r²SCAN+rVV10 gives TlAsO4 (space group I41/a) a mean atomic volume of 11.6 Å³/atom.